{"formula": "gas-phase reaction Si(CH3)3(OC(CF3)(CHC(CF3)(O))) → Hhfac + Si(CH2)(CH3)2", "case": "Hhfac: hexafluoroacetylacetone (enol)", "xc": "r²SCAN-D4//PBE0-D3(BJ)", "remark": "not checked against measurements", "reaction enthalpy at 298 K [kJ/mol]": 287.3}
{"formula": "gas-phase reaction Mg(OEt)2 + H2O → Mg(OH)(OEt) + EtOH", "xc": "r²SCAN-D4//PBE0-D3(BJ)", "remark": "not checked against measurements", "reaction enthalpy at 298 K [kJ/mol]": 1.2}
{"formula": "gas-phase reaction AlH3(NMe3) → AlH(NMe3) + H2", "xc": "ωB97M(2)//PBE0-D3(BJ)", "remark": "not checked against measurements", "reaction enthalpy at 298 K [kJ/mol]": 189.3}
{"formula": "reaction MoF6(g) + SiHCl3(g) → Mo(SiCl3)F5(g) + HF(g)", "xc": "ωB97M-V//ωB97X-D3(BJ)", "remark": "not checked against measurements", "reaction enthalpy at 298 K [kJ/mol]": 80.7, "Gibbs energy of reaction at 100 °C and 1 bar [kJ/mol]": 83.4, "Gibbs energy of reaction at 200 °C and 1 bar [kJ/mol]": 84.8, "Gibbs energy of reaction at 300 °C and 1 bar [kJ/mol]": 86.2, "Gibbs energy of reaction at 400 °C and 1 bar [kJ/mol]": 87.6}
{"formula": "gas-phase reaction Hf(CH3O)3Cp + SiF(OH)(OSiH3)2 → Hf(OSiF(OSiH3)2)(CH3O)3 + CpH", "case": "second reactant: a molecular model of a silanol beside a fluoride; surface modeled: silica", "xc": "PW6B95-D3(BJ)//ωB97X-D3(BJ)", "remark": "not checked against measurements", "reaction enthalpy at 298 K [kJ/mol]": -23.6}
{"formula": "gas-phase reaction AlMe2(nPr) → AlHMe2 + propene", "xc": "PBE0-D3(BJ)", "remark": "not checked against measurements", "reaction enthalpy at 298 K [kJ/mol]": 122.1, "reaction entropy at 298 K and 1 bar [J/(mol K)]": 156}
{"formula": "gas-phase reaction Se(OtBu)2 + NH3 → Se(NH2)(OtBu) + tBuOH", "xc": "PBE0-D3(BJ)", "remark": "not checked against measurements", "reaction enthalpy at 298 K [kJ/mol]": -6.6, "reaction entropy at 298 K and 1 bar [J/(mol K)]": 39}
{"formula": "the gas-phase reaction MoCl3 → MoCl2 + Cl", "xc": "optB88-vdW//PBE0-D3(BJ)", "reaction enthalpy at 298 K [kJ/mol]": 406.1}